formula & theory & remark & shortest adatom–Au bond length at the saddle point of the hop with the lowest activation energy [Å] & Δz from the clean surface's topmost atom, at the saddle point of the hop with the lowest activation energy [Å] & net Bader charge at the saddle point of the lowest-energy hopping path [e] & absolute Hirshfeld spin moment of the adatom at the saddle point of the easiest hop [Bohr magnetons] \\
\hline
a single Ir adatom on Au(100) & r2SCAN+rVV10 & functionals disagree on its spin & 2.53 & 1.89 & 0.06 & 1.92 \\